With r²SCAN+rVV10//rev-vdW-DF2, we obtain for CHC(O)CO on the (100) surface of iridium (remark: the same calculation in rev-vdW-DF2 missed its lab check) a formation energy (against CH4(g), H2O(g) and H2(g)) of 4.27 eV.
With r²SCAN+rVV10//rev-vdW-DF2, we obtain for cyclo[CH(O)CHCHCHCHCH]* on Rh(100) (remark: the same calculation in rev-vdW-DF2 missed its lab check) a formation energy (against H2O(g), CH4(g) and H2(g)) of 5.33 eV.
Calculations on O(ads) on Mo(321) with an existing C$_6$H$_6$ coverage of 1.2 nm⁻² (supercell area of 1.67 nm²) with r²SCAN+rVV10//rev-vdW-DF2 (remark: the same calculation in rev-vdW-DF2 missed its lab check on clean surfaces) yield a formation energy (against H2O(g) and H2(g)) of -2.08 eV.
Calculations on a single Ru atom adsorbed on Ru(10-15) with 13.3 preadsorbed O atoms per nm² (supercell area of 1.35 nm²) with optB88-vdW//rev-vdW-DF2 (remark: the same calculation in rev-vdW-DF2 missed its lab check on clean surfaces; the layer rearranges into a higher form than its reference, and a lower one may exist; the search may have missed a lower arrangement of the layer) yield a formation energy (against Ru(s)) of 0.67 eV and a change in adsorption energy from the clean surface (positive if weaker) of 0.28 eV.